## Zn3WS4 (P-43m)
r2SCAN meta-GGA results
magnetization M: 0.00 μ_B/atom

## YTa2NbO6 (Cmcm)
DFT (PBEsol) results
volume: 12.5 Å³/atom

## Bi2Te (P-3m1)
r²SCAN+D4 results
ΔHf: -0.15 eV atom⁻¹

## Co4PtGa5 (P4/mmm)
r2SCAN meta-GGA results
crystallographic density Dx: 10.52 g/cc
decomposition energy (negative if stable): 58 meV per atom
cohesion energy: 4.12 eV atom⁻¹
DOS(EF): 0.33 per eV per atom